Within WC, LiAgAu2 in No. 22 (remark: doubtful: it includes the strain energy of another functional's geometry) is found to have an excess enthalpy over a mechanical mixture of I4/mmm LiAg3 and I4/mmm LiAu3 of -28.36 meV atom⁻¹.